Simulation summary

Within r²SCAN, Ba2PtZn (space group Amm2) is found to have a principal component of the electric field gradient at the zinc site of 5.97 ×10²¹ V/m², a Zn-site field-gradient asymmetry parameter of 0.77, an absolute value of the nuclear quadrupole coupling constant of zinc of 17.6 MHz and a highest pure quadrupole resonance frequency of zinc of 4.84 MHz.
Tl3La2MnS6 (space group C2/m) was studied in r2SCAN+rVV10, where its volume per atom equals 26.1 A^3/atom.
Ca2TiRh5Si2 (space group P4/mbm) was studied in r²SCAN, where its average Bader charge of Ca equals 1.34 e, its average Bader charge of Ti equals 1.46 e, its average Bader charge of Rh equals -1.10 e and its average Bader charge of Si equals 0.69 e.
Within r²SCAN, Sc2SnO2 (space group I4/mmm) is found to have a ⟨V_Bader⟩(Sc) of 10.3 Å3, a ⟨V_Bader⟩(Sn) of 40.6 Å3 and a ⟨V_Bader⟩(O) of 12.1 Å3.